{"formula": "Pt2Si3(10-10) slab", "sg": "P63/mmc", "case": "thickness t = 10.1 Å", "xc": "GGA-PBEsol", "N(E) within ~0.2 eV of E_F [states/eV per atom]": 0.436}
{"formula": "cinnabar (mercury(II) sulfide)", "case": "point defect Bi_S, substituted fraction x = 1/12", "xc": "r2SCANh", "remark": "doubtful: the moment doesn't fit the electron count, so bands are partly filled on this k-mesh", "calculated largest gap near E_F [eV]": 0.642, "calculated E_LUMO − E_HOMO [eV]": 0.000, "total magnetization of the cell [Bohr magnetons]": 0.500, "largest local magnetic moment (spin contribution) [Bohr magnetons]": 0.177, "experiment": "undoped HgS (hexagonal, P3121): band gap = 2.0 eV (300 K)"}